r2SCAN ΔSCF on r2SCAN+rVV10 geometries run on clean rutile TiO₂(110) surface, Mo atom (in ClMoO2; bonded to 2 O and Cl, and to O of the surface) of reacted MoO2Cl2 (split into ClMoO2 (on O and Ti) and Cl (on Ti)), at a coverage of 0.87/nm² (remark: not checked against measurements; other products may be lower; less sure, as electrons probably drifted into a level that the hole pulls down; less sure for a transition metal in a compound) finished: EB(Mo 3d5/2) − EB(Mo 3d5/2, Mo bonded to 2 O and 2 Cl in MoO₂Cl₂ gas) = -1.18 eV, relaxation part of the Mo 3d5/2 XPS chemical shift relative to molybdenum bonded to 2 oxygen and 2 chlorine atoms in gas-phase MoO₂Cl₂ = -1.66 eV